Computed values

- gaseous TaF4(NHtBu)⁻, doublet, anion of: (tert-butylamido)tetrafluorotantalum: ωB97X-D3(BJ) maximum Hirshfeld spin population on a single F atom 0.06, Hirshfeld spin population on the tert-butylamido ligand 0.08
- Ti (P63/mmc), cleavage on the (0001) plane, cut between atomic planes 2.32 Å apart: r²SCAN (remark: in r2SCAN the structure is unstable, or nearly so, even before it's strained; r2SCAN probably overstates the clean faces' magnetism) rigid-body separation energy E_sep at a crack opening of 0.15 Å 0.064 J/m^2, rigid-body separation energy E_sep at a crack opening of 0.3 Å 0.234 J/m^2, rigid-body separation energy E_sep at a crack opening of 0.45 Å 0.483 J/m^2, rigid-body separation energy E_sep at a crack opening of 0.6 Å 0.786 J/m^2, rigid-body separation energy E_sep at a crack opening of 0.8 Å 1.239 J/m^2, rigid-body separation energy E_sep at a crack opening of 0.95 Å 1.595 J/m^2
- gaseous Hf(NMe2), name: (dimethylamido)hafnium: ωB97M-V//ωB97X-D3(BJ) E(cation//cation) − E(cation//neutral) -0.14 eV
- second transition state in the aqueous cleavage of the Ge-Ge bond of GeH(GeH3)2-GeH3 (a cluster model of germanium) by water, 3 further explicit waters, in pure water, direct path with no adduct; at this point: H transfer: B3LYP-D4/C-PCM Ge(central)–Ge(leaving) bond length 4.167 Å, imaginary frequency magnitude 596 cm⁻¹
- alpha-quartz SiO2 (P3221, #154), C–Sn complex (CO–SnSi), charge -1, spin 1/2, about C1 symmetry, nucleus: O with 2 Si at 1.60 to 1.64 Å, 2.81 Å from the atom with the most spin: DD-PBE0 on HSE06 geometries ¹⁷O A_iso -9.71 MHz, ¹⁷O anisotropic HFCC A_aniso (A∥ = A_iso + 2A_aniso) -5.15 MHz, ¹⁷O quadrupole coupling constant -5.14 MHz, spin-up minus spin-down electron count in the atom's Voronoi cell 0.030 electrons
- H interstitial in amorphous In-Ga-Zn-O (In:Ga:Zn = 1:3:6): HISS (remark: a learned potential made the glass; not checked against measurements; some of its traps are shallow in r2SCAN, and may ionise in a larger cell) σ[ε(+1/-1)], site-to-site 0.24 eV, std. dev. of ε(+1/-1) across sites, each charge state taken after any hop to lower energy 0.24 eV
- bare Rh(111) slab, Cl atom (in Cl4Nb; bonded to Nb, and to Rh of the surface; one of 3 alike) of reacted NbCl5 (split into Cl4Nb (on Rh) and Cl (on Rh)), surface coverage 1.01 nm⁻²: r²SCAN+rVV10 (remark: other products may be lower) Cl–Nb bond length 2.45 Å, bond length between adsorbate Cl and surface Rh 2.39 Å, height above the topmost non-hydrogen atom of the adsorbate-free surface 2.5 Å
- bare Ir(111), Si atom (in SiH; bonded to H, and to 3 Ir of the surface) of reacted SiH3 (split into SiH (on Ir) and 2 × H (on Ir)), coverage 0.98 per nm²: PBEsol ΔSCF on r²SCAN+rVV10 geometries (remark: not checked against measurements; other products may be lower) Si 2p3/2 CLS relative to Si coordinated to 4 H in an isolated SiH4 molecule, with the pre-adsorption surface work function added -1.59 eV
- chlorinated m-HfO2(-111) with 9.2 Cl/nm², reaction Hf* + Cl* + CH3SH(g) → Hf(SCH3)* + HCl(g) at a top Hf atom (originally bonded to 4 O and 3 Cl), 1.31 nm² slab cell: RPBE//r²SCAN+rVV10 (remark: not checked against measurements; includes the strain of a crowded layer; may include a rearrangement of the surface) reaction energy ΔE for taking up the ligand -1.44 eV
- P42/nmc tetragonal ZrO2, Ga on 6.25% of cation sites, compensating O vacancies on 1.56% of O sites, epitaxially strained to the (001) plane of the polar phase at +1% biaxial strain, in its own lowest-energy orientation, single Zr30Ga2O63 SQS: r²SCAN+rVV10 (remark: not checked against measurements; the tetragonal cell is distorted, and is tetragonal only on average) shortest pseudocubic lattice parameter 5.050 Å, b_pc (a_pc ≤ b_pc ≤ c_pc) 5.101 Å, pseudocubic long-axis length 5.314 Å
- tetragonal PbTiO3 (P4mm), Ga on Pb's site: HSE06 (remark: not checked against measurements) maximum stable charge state, q_max 1 e, lowest value of q among the stable charge states -1 e
- the gas-phase dissociative ionization e⁻ + AlMe2(OMe) → AlMe2⁺ + OCH3 + 2 e⁻: r²SCAN-D4//ωB97X-D3(BJ) (remark: not checked against measurements) minimum energy thermochemically required for the reaction at 0 K 10.98 eV
- atomic Cl adsorbed on 4H-SiC(000-1), with one H on each top C atom, coverage 1.02 per nm²: r²SCAN+rVV10 (remark: the gap nearly closes, so it's sensitive to the cell and method) d_min(Cl_ads···H_surf), nonbonded 2.37 Å
- amorphous In-Ga-Zn oxide (In:Ga:Zn = 1:1:2), O atom (bonded to 1 In and 2 Ga; to 1 In, 1 Ga and 1 Zn without the defect; 3.60 Å from the defect) at an O vacancy (charge +2; the missing O was bonded to 2 Ga and 1 Zn; nearest metals Ga at 1.7 Å, Zn at 1.9 Å, Ga at 1.9 Å, Zn at 3.3 Å and In at 3.3 Å): HSE06 on r²SCAN geometries (remark: such values missed their lab check; a learned potential made the glass; the structure isn't a minimum in HSE06; includes a lasting rearrangement of the glass) C_Q(¹⁷O) 3.68 MHz
- the reaction CH3Cl* → CH3* + Cl* on Ni-terminated δ-Ni2Si(100) (axes b < a < c): RPBE//rev-vdW-DF2 (remark: not checked against measurements) ΔE_rxn (species adsorbed separately) -0.85 eV
- CoSi thermal ALD (Co(TMEDA)Cl2 → SiH3Cl) on Co/Si-terminated CoSi(100), doses: 10 Pa for 2 s then 100 Pa for 10 s, with 5 s purges, tmeda: tetramethylethylenediamine: a mean-field microkinetic model on optB88-vdW//rev-vdW-DF2 (worse than guessing on published processes) (remark: this model missed its lab check; growth from the precursor alone may be false; the precursor already loosens a ligand as it lands; the model has no sink for the precursor's carbon, so any that stays limits growth; some by-products' volatility is assumed; no growth of CoSi; that may be false, as this functional puts deposition too far uphill) net Co growth per cycle at 100 °C 0.015 atoms/nm², net Si growth per cycle at 100 °C 0.030 atoms/nm²
- amorphous oxide with a metal composition of In:Ga:Zn = 2:1:1, Ga atom (bonded to 5 O; 2.85 Å from the defect) at interstitial H (charge -1; as H on metal; nearest metals Zn at 1.6 Å, Zn at 1.7 Å, In at 2.6 Å, Ga at 2.9 Å and Zn at 3.2 Å): r²SCAN (remark: not checked against measurements; a learned potential made the glass; usually not the lowest form at this charge; includes a lasting rearrangement of the glass; without the cell's charged background, about 0.2 eV higher per unit of positive charge; with the core hole its sign may differ) Ga 1s BE shift (initial state only) vs. mean Ga BE of the defect-free film -0.10 eV, ΔE_B(Ga 1s, initial state) with respect to the same site in the defect-free cell -0.27 eV
- gaseous InHFCl, name: chlorofluorohydridoindium: binary-encounter-Bethe (BEB) theory on Hartree-Fock orbitals with an ωB97M-V threshold (remark: not checked against measurements) k_ion (Maxwellian electrons, k_BT = 2 eV) 9.4e-17 m³/s, k_ion (Maxwellian electrons, k_BT = 3 eV) 1e-15 m³/s, k_ion (Maxwellian electrons, k_BT = 5 eV) 8.1e-15 m³/s, k_ion (Maxwellian electrons, k_BT = 10 eV) 4.7e-14 m³/s
- gas-phase ion-pair formation e⁻ + MoCl(NCMe) → MoCl⁻ + MeCN⁺ + e⁻, NCMe: acetonitrile: CCSD(T)//ωB97X-D3(BJ) (remark: not checked against measurements; a ground state's spin is unsure) minimum energy thermochemically required for the reaction at 0 K 12.33 eV
- IrAl (Pm-3m), Mg on Al's site: RPBE + defect scattering theory (remark: not checked against measurements; may not be converged with the cell's size; spin-orbit coupling would change it) dilute-limit defect resistivity per at.% 0.689 μΩ cm per at.%
- gas-phase reaction BiCl2(NHtBu) → BiCl2 + NHtBu: PBE0-D3(BJ) (remark: not checked against measurements) bond dissociation energy at 298 K (as an enthalpy) 211.7 kJ mol⁻¹, reaction entropy at 298 K and 1 bar 188 J/(mol K)
- CH3NCCH2 adsorbed on Sc/Si-terminated ScSi(010) (axes c < a < b): detailed balance with unit sticking on r²SCAN+rVV10//rev-vdW-DF2 (remark: the same calculation in rev-vdW-DF2 missed its lab check on binding energies) log10 k_des (s⁻¹) at 200 °C -12.3, log10 k_des (s⁻¹) at 300 °C -6.9, log10 k_des (s⁻¹) at 400 °C -3.2
- hexafluorobutadiene adsorbed on amorphous InGaZnO4 with 6.9 OH per nm², molecular adsorption, coverage 0.86 nm⁻²: rev-vdW-DF2//r²SCAN+rVV10 (remark: not checked against measurements; electrons probably enter the slab's conduction band, so it's sensitive to the cell and method; a lower structure may have been missed; one small patch, and a learned potential made the glass; the surface is metastable, as it has a lower form; a bond of the surface opens) adsorption energy E_ads (negative = exothermic) -2.10 eV
- MnP-type RhSi(010) with a flat, clean surface, primitive surface cell: r²SCAN + Boltzmann transport (remark: this method missed its lab check on pure metals) 1 - p (0 for a specular surface) 0.697, current-direction-averaged slope of film resistivity versus inverse thickness per surface, thick-film limit 138.72 μΩ cm nm, excess resistivity × film thickness per surface, thick-film limit, for current flow along [100] 228.42 μΩ cm nm, excess resistivity × film thickness per surface, thick-film limit, for current flow along [001] 48.94 μΩ cm nm, drift-momentum loss fraction 1 − p on electron scattering, as calculated before relaxation (specular = 0) 0.787, resistivity size-effect coefficient per surface, Δρ × t, thick-film limit, diffuse limit (p = 0) 199.16 μΩ cm nm
- pristine β-Si3N4(0001), surface N atom (bonded to H and 2 Si; 0.3 Å below the adsorbate-free surface's top heavy atom) beside reacted H2S (split into SH (on Si) and H (on N)), surface coverage 0.67 nm⁻²: r²SCAN on r²SCAN+rVV10 geometries (remark: the surface is metastable, as it has a lower form; other products may be lower) ground-state Bader charge of N -1.98 e, atoms-in-molecules (AIM) charge on N with the core vacancy present and its charge counted -1.56 e
- Si, interstitial Hf (Hf_i), net charge +1, spin state S = 3/2, defect symmetry ~Td: PBEsol on HSE06 geometries total spin population on the Hf atoms 0.50 electrons, total spin population on the Si atoms 2.50 electrons
- tetragonal (P42/nmc) Hf0.5Zr0.5O2 with uncompensated vacancies on 4.69% of the O sites, stress-free, one quasi-random Hf16Zr16O61 cell: GGA-PBEsol (remark: the same calculation in r2SCAN+rVV10 missed its lab check) mean strain-clamped static permittivity, electronic plus ionic 62.3, minimum principal value of the static relative permittivity tensor at fixed strain 19.6, middle eigenvalue of the static dielectric tensor at fixed strain 77.9, largest principal static dielectric constant at fixed strain 89.4
- reaction [Fe(NH2OH)2(H2O)4]³⁺ + NH2OH ⇌ [Fe(NH2OH)3(H2O)3]³⁺ + H2O in aqueous solution, ligand, in any protonation state: hydroxylamine: PBE0-D3(BJ)/SMD//B3LYP-D4 with no outer waters (remark: the same calculation in ωB97M-V/SMD missed its lab check; the method's mean absolute error on like measurements is 8.8 log units) log10 of the association constant at 25 °C 6.7
- gaseous ScOCl, name: chlorooxoscandium: binary-encounter-Bethe (BEB) theory on Hartree-Fock orbitals with an ωB97M-V threshold (remark: not checked against measurements; Hartree-Fock's electronic state may differ from DFT's) peak total electron-impact ionisation cross-section 8.55 Å², position of the maximum in the electron ionisation cross-section 76 eV
- Mo native oxide, modeled as a-MoO3 with 4.1 OH/nm², reaction O-H* + Hf(MeCp)2Me(OMe) → O-Hf(MeCp)2(OMe)* + CH4 (Hf(MeCp)2Me(OMe) = methoxo(methyl)bis(methylcyclopentadienyl)hafnium), in-plane cell area 1.46 nm²: optB88-vdW//r²SCAN+rVV10 (remark: not checked against measurements; one patch of a glass that a learned potential made) overall reaction energy, separated reactants to separated products -2.72 eV, reaction energy between isolated reactants and isolated products, surface annealed -2.81 eV
- NO adsorbed on bare bixbyite Y2O3(111), coverage 0.52 per nm², intact: HSE06-D3//r²SCAN+rVV10 (remark: not checked against measurements) adsorption energy E_ads (negative = exothermic) -0.46 eV
- the reaction MoO2Br2(g) + CH3OH(g) → Mo(s) + HCHO(g) + O2(g) + 2 HBr(g): RPBE//rev-vdW-DF2 (remark: this method missed its lab check, putting depositions too far uphill) ZPE-uncorrected reaction energy (electronic energies only) 6.68 eV, free energy change of the reaction at 200 °C, 1 bar of each gas 5.14 eV, free energy change of the reaction at 300 °C, 1 bar of each gas 4.88 eV, free energy change of the reaction at 400 °C, 1 bar of each gas 4.62 eV